trigonal ordered Hg0.5Zn0.5S [P3m1, #156] (uniaxial strain ε = +2% along [11-20]) was studied in DFT (PBE), where its lattice constant a equals 4.018 Å, its lattice constant c equals 20.00 Å, its density equals 5.800 g/cm³, its mean distance to the nearest neighbour equals 2.445 Å, its shortest distance from S to its first shell of neighbours equals 2.351 Å and its longest distance from S to its first shell of neighbours equals 2.568 Å. Within DFT (PBEsol), KCuVN2 [P-4m2] (-0.5% biaxial strain in the (001) plane) is found to have a lattice constant a of 3.473 Å, a lattice constant c of 6.158 Å, a density of 4.060 g/cm³, a mean distance to the nearest neighbour of 2.129 Å, a shortest distance from N to its first shell of neighbours of 1.972 Å and a longest distance from N to its first shell of neighbours of 1.972 Å. Within r2SCAN meta-GGA, monoclinic Ti4NbN5 (titanium niobium nitride) [C2/m, #12] (+1% biaxial strain parallel to (010)) is found to have a lattice constant a of 10.14 Å, a lattice constant b of 2.996 Å, a lattice constant c of 7.496 Å, a density of 5.942 g/cm³, a mean distance to the nearest neighbour of 2.120 Å and a shortest distance from Ti to its first shell of neighbours of 2.102 Å. Within PBE+D3(BJ), hexagonal ordered GaTe0.5S0.5 [P-6m2, #187] (+0.75% biaxial strain parallel to (0001)) is found to have a lattice constant a of 3.878 Å, a lattice constant c of 15.92 Å, a density of 4.790 g/cm³, a mean distance to the nearest neighbour of 2.479 Å, a shortest distance from S to its first shell of neighbours of 2.431 Å and a longest distance from S to its first shell of neighbours of 2.431 Å.